Calculated properties

Pd₃Si (Pnma), after r2SCAN structural relaxation, unit cell with c < a < b by HSE06 + Boltzmann transport with a constant relaxation time (remark: the same calculation in r2SCAN missed its lab check on Hall coefficients for a constant mean free path) → ordinary weak-field Hall coefficient at 295 K (negative if electron-like) (field along a) 11.6 ×10⁻¹⁰ m³/C, ordinary weak-field Hall coefficient at 295 K (negative if electron-like) (field along b) -10.9 ×10⁻¹⁰ m³/C, ordinary weak-field Hall coefficient at 295 K (negative if electron-like) (field along c) 7.83 ×10⁻¹⁰ m³/C, ordinary weak-field Hall coefficient at 295 K (negative if electron-like) (averaged over directions) 2.85 ×10⁻¹⁰ m³/C
restructured surface of fluorine-containing amorphous SiO₂ following exchange of 2.1 oxygen atoms per nm² for 2 F apiece, 1.45 nm² surface cell by HSE06//r2SCAN+rVV10 (remark: one patch of a glass that a learned potential made) → shift of the vacuum level from the unmodified surface (against the potential deep in the slab) 0.06 eV
Ce-doped t-HfO₂ (P42/nmc, 12.5% Ce on cation sites), coherent with the (111) plane of the polar phase at -2% biaxial strain, in its own most stable orientation, one SQS supercell (Hf₂₈Ce₄O₆₄) by GGA-PBEsol (remark: the same calculation in r2SCAN+rVV10 missed its lab check; the tetragonal cell is distorted, and is tetragonal only on average) → mean static permittivity (at fixed strain) 26.4, static permittivity normal to the film (at fixed strain, with its fourfold axis at about 55° to the film's normal) 22.8, lowest principal static permittivity (at fixed strain) 19.0, middle principal static permittivity (at fixed strain) 26.1, highest principal static permittivity (at fixed strain) 34.0
amorphous Al2O3 on amorphous InGaZn4O7, added C atom (bonded to 1 H at 1.09 Å and 4 Zn at 1.92 to 2.05 Å; 2.0 Å into the amorphous InGaZn4O7 from the interface) at C on O's site with added H (charge -1; 1.6 Å into the amorphous InGaZn4O7 from the interface) in a stack by HSE (remark: one small model of the interface; a lower structure may be missing) → intrinsic-atomic-orbital (IAO) charge of C (ground state) -1.86 e
S₂O₃²⁻ coordination to aqueous [Ag(H₂O)₅]⁺ forming [Ag(S₂O₃)(H₂O)]⁻ with loss of 4 H₂O, ligand, in any protonation state: thiosulfate by ωB97M-V/C-PCM//B3LYP-D4 with no outer waters (remark: the same calculation in ωB97M-V/SMD missed its lab check; a structure keeps a stray imaginary mode) → log10 of the binding constant at 25 °C 13.2
amorphous oxide of In and Ga in the atomic ratio 3:1, O atom (bonded to 3 In and 1 Ga; 3.80 Å from the defect) at an O vacancy (charge 0; the missing O was bonded to 3 In; nearest metals In at 1.7 Å, In at 2.0 Å, In at 2.1 Å, In at 3.7 Å and In at 3.7 Å) by LAK on r2SCAN geometries (remark: such values missed their lab check; a learned potential made the glass; the structure isn't a minimum in HSE06; it may ionize in a larger cell) → quadrupole coupling C_Q of ¹⁷O 2.40 MHz
amorphous Ga-Zn oxide (Ga:Zn = 1:5), O atom (bonded to 1 Ga and 2 Zn at 1.79 to 1.96 Å), defect-free, quenched sample 2 by HSE06 on r2SCAN geometries (remark: such values missed their lab check; a learned potential made the glass) → quadrupole coupling C_Q of ¹⁷O -4.77 MHz
bare W(110), reaction OctPO3H2 → C8H18O3P* + H* (by C-H scission; OctPO3H2 = octylphosphonic acid), 1.48 nm² cell by r2SCAN+rVV10 (remark: not checked against measurements) → reaction energy (from the separated reactants to the adsorbed products, with the surface annealed) -2.96 eV
isolated neutral Nb–Hg atom pair, Nb → Hg (at rest), vs. E_lab, classical scattering on the repulsive part of V(r), lowest state found by scalar-relativistic r2SCAN (remark: not checked against measurements) → nuclear stopping cross section (at 146 eV) 344 eV Å², nuclear stopping cross section (at 439 eV) 665 eV Å², nuclear stopping cross section (at 1463 eV) 1290 eV Å², nuclear stopping cross section (at 4389 eV) 2150 eV Å²
initially bare a-InGaZnO₄ after replacement of 7.7 O/nm² with Cl (2 Cl per O replaced), 1.16 nm² surface cell by r2SCAN+rVV10 (remark: a rebuilt layer, which a real surface needn't reach; from a provisional projection; one patch of a glass that a learned potential made) → mean Cl-Ga ICOHP (added Cl bonded to 1 Ga) -7.39 eV, mean Cl-Ga bond order ICOBI (added Cl bonded to 1 Ga) 0.96
gas-phase reaction Ge(OEt)4 → GeH(OEt)3 + MeCHO by PBE0-D3(BJ) → magnitude of the transition state's imaginary frequency 609 cm-1, C-H distance in the transition state (breaking bond) 1.497 Å, Ge-O distance in the transition state (breaking bond) 2.144 Å, Ge-H distance in the transition state (forming bond) 1.670 Å
•N≡Al3 center near the interface of Al₂O₃ on Al₀.₂₅Ga₀.₇₅N(0001), 1.1 Å into the Al0.25Ga0.75N from interface 2, the N face, (000-1), of Al0.25Ga0.75N against Al2O3, total charge 0, reaction: N• + H2 → N-H + H by RPBE (remark: one path at one site in one model; the H2 is bound to the site; the released atom ends up bonded, not free; a doubtful saddle; no saddle lies above both ends; not checked against measurements) → reverse barrier 0.60 eV
SiCl₄-adsorbed hydroxylated bixbyite In₂O₃ (111) surface, 3.4 bridging OH groups/nm², not dissociated, surface concentration 0.56E14 cm-2 by RPA+rSE@PBEsol//r2SCAN+rVV10 (remark: not checked against measurements; partly dissociated, with a bond stretched by over 18%; at best metastable, as a reacted form is lower in r2SCAN+rVV10; a bond of the surface opens) → adsorption energy (negative if bound) -1.31 eV
Ti adatom on Al-terminated L10 TiAl(100), unreconstructed surface, lowest-energy termination by RPBE (remark: the same calculation in r2SCAN missed its lab check on pure metals' adatoms; uses lower magnetic states in which it wasn't relaxed) → migration barrier (along [010]) 0.32 eV, activation energy of diffusion, formation plus migration (along [010], stoichiometric crystal at 300 °C) 0.95 eV, migration barrier (across [010]) 0.82 eV, activation energy of diffusion, formation plus migration (across [010], stoichiometric crystal at 300 °C) 1.46 eV
protonolysis reaction ScCl₃ + (CH₃)₂NNH₂ → Sc(CH₃N(CH₃)NH)Cl₂ + HCl in the gas phase by collision-limit rate theory on PW6B95-D3(BJ)//ωB97X-D3(BJ) (remark: the same calculation in ωB97M-V missed its lab check on rates; no saddle was found, and the real rate may be far lower; the pair may be trapped as a complex) → log10 of an upper bound on the rate constant in cm³ molecule⁻¹ s⁻¹ (100 °C, high-pressure limit) -12.4, log10 of an upper bound on the rate constant in cm³ molecule⁻¹ s⁻¹ (200 °C, high-pressure limit) -12.0, log10 of an upper bound on the rate constant in cm³ molecule⁻¹ s⁻¹ (300 °C, high-pressure limit) -11.7, log10 of an upper bound on the rate constant in cm³ molecule⁻¹ s⁻¹ (400 °C, high-pressure limit) -11.5
amorphous In-Ga-Zn oxide (In:Ga:Zn = 5:1:3), Zn atom (bonded to 4 O; to 5 O without the defect; 2.21 Å from the defect) at an O vacancy holding one H (charge +1; as H on metal; the missing O was bonded to 2 In and 1 Zn; nearest metals In at 2.1 Å, In at 2.1 Å, Zn at 2.2 Å, In at 3.2 Å and Zn at 3.2 Å) by r²SCAN (remark: such values missed their lab check; a learned potential made the glass) → quadrupole coupling C_Q of ⁶⁷Zn -26.3 MHz, field-gradient asymmetry η 0.39
[11̄0] asymmetric tilt boundary Σ3(332̄)/(1̄ 1̄ 14) in BCC Mo by r²SCAN → shortest Mo-Mo distance 2.47 Å
the gas-phase reaction [Y(NCO)3]2 → 2 Y(NCO)3 by PBE0-D3(BJ) (remark: not checked against measurements; the dimer is a loose pair) → dissociation enthalpy at 298 K 224.0 kJ/mol, reaction entropy at 298 K and 1 bar 188 J/(mol K)
an isolated pair of neutral V and Ga atoms, lowest electronic state found by scalar-relativistic r2SCAN → energy of the next electron configuration found above the lowest (0.8 Å apart) 0.58 eV, energy of the next electron configuration found above the lowest (0.9 Å apart) 0.01 eV, energy of the next electron configuration found above the lowest (1 Å apart) 0.51 eV, energy of the next electron configuration found above the lowest (1.1 Å apart) 0.83 eV, energy of the next electron configuration found above the lowest (1.2 Å apart) 0.67 eV, energy of the next electron configuration found above the lowest (1.3 Å apart) 0.28 eV
[In(C₂H₈N₂)(H₂O)₄]3+ cation in aqueous media, octahedral, singlet, ligand bound by 2 amine N; ligand, in any protonation state: ethylenediamine by ωB97M-V/SMD//B3LYP-D4 with 12 explicit outer waters → total intrinsic atomic orbital charge on the outer waters 0.71 e
Ir(111) clean surface, reaction F* + SiF3* → SiF4 (ligand's removal by a reducing agent's fragment; following SiF4 → SiF3* + F*; the grafted Si is bonded to one Ir of the surface), 1.02 nm² surface cell by transition-state theory on r2SCAN+rVV10 (remark: not checked against measurements) → log10 of the rate constant of crossing the barrier in s⁻¹ (100 °C) 7.1, log10 of the rate constant of crossing the barrier in s⁻¹ (200 °C) 8.2, log10 of the rate constant of crossing the barrier in s⁻¹ (300 °C) 9.0, log10 of the rate constant of crossing the barrier in s⁻¹ (400 °C) 9.5
initially bare Cu(111), after adsorbing 13.7 I per nm², removal of one surface atom as Cu(g), 0.66 nm² cell by r2SCAN+rVV10 (remark: not checked against measurements; a rebuilt layer, which a real surface needn't reach; an upper bound; r2SCAN+rVV10's magnetism here may be an artefact) → removal energy (at the easiest site found, with any ligands taken from the surface) 4.66 eV
BaTiO₃ (P4mm), tetragonal perovskite structure, in shear on (010) along [100], other stresses relaxed by r²SCAN (remark: in r2SCAN the structure is unstable, or nearly so, even before it's strained) → true shear stress (at 21% shear strain) 25.3 GPa, true shear stress (at 22.8% shear strain) 25.8 GPa
tetragonal PbTiO3 (P4mm), Sn on Pb's site by G0W0 from r2SCAN + r2SCAN relaxation energies (remark: the host's gap is unsure; not converged with the cell's size; not checked against measurements) → transition level above valence band (+2/0) 1.18 eV
amorphous oxide of Ga and Zn in the atomic ratio 2:1, O atom (bonded to 2 Ga and 1 Zn; 3.43 Å from the defect) at an O vacancy holding one H (charge -1; as H on metal; the missing O was bonded to 3 Ga; nearest metals Ga at 1.9 Å, Ga at 1.9 Å, Ga at 2.3 Å, Zn at 3.2 Å and Ga at 3.3 Å) by r²SCAN (remark: such values missed their lab check; a learned potential made the glass; metals trap two of the electrons, and in HSE06 such forms are almost never as stable as charge +1) → quadrupole coupling C_Q of ¹⁷O 6.10 MHz, field-gradient asymmetry η 0.27
gas-phase reaction Hf(CH3O)3Cp + SiH3OH → Hf(OSiH3)(CH3O)2Cp + CH3OH, second reactant: a molecular model of a lone silanol, in its smallest model; surface modeled: silica by PBE0-D3(BJ)//ωB97X-D3(BJ) (remark: not checked against measurements) → reaction enthalpy at 298 K -24.6 kJ/mol
amorphous In-Ga-Zn oxide (In:Ga:Zn = 5:1:6), O atom (bonded to 2 In and 2 Zn at 1.94 to 2.23 Å), defect-free, quenched sample 4 by r2SCAN with semicore states (remark: such values missed their lab check; a learned potential made the glass) → quadrupole coupling C_Q of ¹⁷O 1.60 MHz
formation of SiN(C(CH₃)(NCH(CH₃)₂))(CH(CH₃)₂)* and I* from SiIN(C(CH₃)(NCH(CH₃)₂))(CH(CH₃)₂)* on the CoSi₂(111) surface terminated by Si atoms by RPBE//rev-vdW-DF2 (remark: not checked against measurements) → reaction energy (each species adsorbed separately) -0.93 eV
gas-phase dissociative ionization e⁻ + SiF3(NEt2) → SiF2(NEt2)⁺ + F + 2 e⁻ by PBE0-D3(BJ)//ωB97X-D3(BJ) (remark: not checked against measurements) → thermochemical threshold energy at 0 K 13.73 eV
polar orthorhombic (Pca21) Hf0.25Zr0.75O2 with Sr on 3.12% of the cation sites and compensating vacancies on 1.56% of the O sites, stress-free, one quasi-random Zr24Hf7SrO63 cell, single domain, axis 1 the long one and 3 along the polarization as counted from fluorite by GGA-PBEsol (remark: not checked against measurements) → elastic constant C44 80 GPa, elastic constant C55 78 GPa, elastic constant C66 110 GPa
O monovacancy near the interface of ZnO(112̄0) capped with amorphous Al₂O₃, 2.3 Å into the ZnO from interface 1, total charge +1, reaction: H in the O vacancy → the vacancy + H on a nearby anion by r2SCAN + transition-state theory with a kT/h prefactor (remark: one path at one site in one model; not checked against measurements) → log10 of the zero-point-corrected forward rate per second (at 125 °C) -5.8, log10 of the zero-point-corrected forward rate per second (at 400 °C) 2.1
α-Al₂O₃, vacancy on the O sublattice, net spin moment: 1 μB for charge -1, 0 μB for charge -2 by r²SCAN (remark: one charge is never the lowest (negative U); one charge would lose its carrier to a band) → mass-weighted displacement ΔQ between the charge states (-1/-2) 2.07 amu^½ Å, largest displacement of an atom between the charge states (-1/-2) 0.26 Å